Simulation summary

When orthorhombic Nb3VO8 [No. 65] is calculated with PET-OMat-S (machine-learned potential), the lowest optical phonon at the zone centre (negative if imaginary) is 72.33 cm⁻¹.

We ran PBEsol on orthorhombic ordered Ge0.5Si0.5O2 [No. 65] (on the lattice of TiSiO4) and found that its static permittivity is 16.

We ran PBE on TiZnGa2 [P4/mmm] (+1% uniaxial strain along [001]) and found that its lattice constant a is 3.963 Å, its lattice constant c is 3.926 Å, its density is 6.807 g/cm³, its mean distance to the nearest neighbour is 2.789 Å, its shortest distance from Ti to its first shell of neighbours is 2.789 Å and its longest distance from Ti to its first shell of neighbours is 2.802 Å.

We ran PBE on orthorhombic ordered Sn0.5Ge0.25Si0.25O2 [No. 47] (-1.6% uniaxial strain along [100]) and found that its mean electron mass is 0.21 electron masses.